LAK on r²SCAN geometries gives an In atom (bonded to 5 O at 2.05 to 2.23 Å) in a-InZnO (In:Zn = 5:1) (quenched, defect-free, sample ID 5) (remark: such values missed their lab check, which had only other elements; a learned potential made the glass; the sign means little, as η is near 1) a ¹¹⁵In quadrupolar coupling constant C_Q of 254 MHz.
HSE06 on r²SCAN geometries gives an In atom (bonded to 5 O; to 6 O without the defect; 3.44 Å from the defect) at interstitial H (charge +1; as a hydroxyl; nearest metals Zn at 2.4 Å, In at 2.6 Å, Zn at 2.8 Å, In at 2.9 Å and In at 2.9 Å) in a-InZnO (In:Zn = 2:1) (remark: such values missed their lab check, which had only other elements; a learned potential made the glass) a ¹¹⁵In quadrupolar coupling constant C_Q of -209 MHz.
LAK on r²SCAN geometries predicts that an In atom (bonded to 5 O; 3.46 Å from the defect) at interstitial H (charge +1; as a hydroxyl; nearest metals Ga at 2.4 Å, In at 2.6 Å, Ga at 2.9 Å, In at 2.9 Å and In at 3.1 Å) in a-InGaO (In:Ga = 2:1) (remark: such values missed their lab check, which had only other elements; a learned potential made the glass) has a ¹¹⁵In quadrupolar coupling constant C_Q of 227 MHz.
LAK on r²SCAN geometries gives an In atom (bonded to 6 O; 3.71 Å from the defect) at an O vacancy holding one H (charge -1; as H on metal; the missing O was bonded to 2 In and 1 Ga; nearest metals In at 1.6 Å, In at 2.1 Å, Ga at 2.4 Å, Zn at 3.6 Å and In at 3.9 Å) in amorphous multicomponent oxide with In, Ga and Zn cations in a mole ratio of 10:1:1 (remark: such values missed their lab check, which had only other elements; a learned potential made the glass; it may ionize in a larger cell; metals trap two of the electrons, and in HSE06 such forms are almost never as stable as charge +1) a ¹¹⁵In quadrupolar coupling constant C_Q of -147 MHz.
HSE06 on r²SCAN geometries gives an In atom (bonded to 5 O; 2.89 Å from the defect) at interstitial H (charge +1; as a hydroxyl; nearest metals In at 2.6 Å, In at 2.7 Å, In at 2.7 Å, In at 2.9 Å and In at 2.9 Å) in amorphous-phase In2O3 (remark: such values missed their lab check, which had only other elements; a learned potential made the glass) a ¹¹⁵In quadrupolar coupling constant C_Q of 108 MHz.
r2SCAN meta-GGA predicts that an In atom (neighbours O at 2.05, 2.07, 2.14, 2.16 and 2.28 Å; nearest metal Ga at 2.85 Å; 2.43 Å from the defect) at an O vacancy (charge +2; the missing O was bonded to 4 In; nearest metals In at 2.4 Å, In at 2.4 Å, In at 2.6 Å, In at 2.7 Å and Ga at 3.3 Å) in amorphous multicomponent oxide with In, Ga and Zn cations in a mole ratio of 3:2:1 (remark: such values missed their lab check, which had only other elements; a learned potential made the glass; includes a lasting rearrangement of the glass) has a ¹¹⁵In quadrupolar coupling constant C_Q of 262 MHz and an asymmetry ηQ of the quadrupole coupling tensor of 0.74.